[PBEsol] rhombohedral Ga3Al2P3Sb2 in R3m, no. 160, point defect Se_Sb (next to 4 Ga), 1 in 8: substitution energy E_sub = -0.41 eV
[LDA] trigonal K2Pb2Ge2O7 in P-3, no. 147, (10-10) face, 10.0 Å film (remark: doubtful: it includes the strain energy of another functional's geometry): surface energy = 0.69 J/m2
[PBEsol+DMFT] trigonal NbSnS2Se2 in P-3m1, no. 164: largest paramagnetic-state d-shell local moment at long times = 0.200 Bohr magnetons, maximum instantaneous local moment of a d shell = 1.711 Bohr magnetons
[HSE06] hexagonal SrHgSn in P6_3mc, no. 186, (11-20) face, 7.4 Å film (remark: doubtful: it includes the strain energy of another functional's geometry): surface energy = 0.66 J/m2